compound, space group, system, method, remark, bulk modulus [GPa], experimental value
xenon, "Fm-3m, No. 225", -, LDA, -, 7, "Xe (solid, Fm-3m): bulk modulus 3.63 GPa (4 K, piston-cylinder compression)"
CsAuHgSe2, "Cmme, No. 67", on the lattice of CsAuHgS2, r2SCAN, -, 30, -
NbRh7, "Fm-3m, No. 225", -, GFN1-xTB (tight binding), -, 209, -
Na2HgSnSSe3, "Cm, No. 8", -, PBEsol, -, 27, -
LiYCu4, F-43m, -, PBEsol, -, 97, -
La2GaAl2Sn, "P-6m2, No. 187", -, PET-MAD-S 1.6 (machine-learned potential), -, 69, -
Mn4Ni5, I4/mmm, -, MEAM (force field), not the ground state, 162, -
GaAl2As3, "P3m1, No. 156", -, PBEsol, -, 72, -
V7Cu, "I4/mmm, No. 139", -, PET-OMat-S (machine-learned potential), -, 167, -
BaAu2Si, "P6_3/mmc, No. 194", on the lattice of BaNi2Si, PBEsol, -, 175, -
BaPbHf2O6, "Pmm2, No. 25", -, MACE-MPA-0 (machine-learned potential), -, 153, -
Fe4Pt3Mn, "Pmmm, No. 47", -, PBEsol, -, 182, -
Ga5PAs3Sb, "Imm2, No. 44", -, r2SCAN, -, 70, -
AgRhGeS4, Imma, -, MACE-MPA-0 (machine-learned potential), -, 85, -
Ga3NP2, "P3m1, No. 156", -, PET-OMat-S (machine-learned potential), -, 88, -
Tl2PdF3Cl, Amm2, -, SevenNet-0 (machine-learned potential), -, 12, -